Task: estimate the rVV10 result for Be₂Pd₃ (Fmmm) (remark: doubtful: it includes the strain energy of another functional's geometry).
Answer: formation energy -0.49 eV per atom

Task: estimate the PET-OMAD-S (machine-learned potential) result for PbSi3CGe3 (Pmm2).
Answer: formation energy 0.29 eV per atom

Q: What does PET-OMAD-S+D3(BJ) (machine-learned potential) give for ordered In₀.₂Ga₀.₈Sb (I4̄m2)?
A: The formation energy is -0.04 eV per atom.

Q: What does PBE+U give for Sr₂Pr₂Fe₄O₁₁ (Cmmm)?
A: The formation energy is -2.58 eV per atom.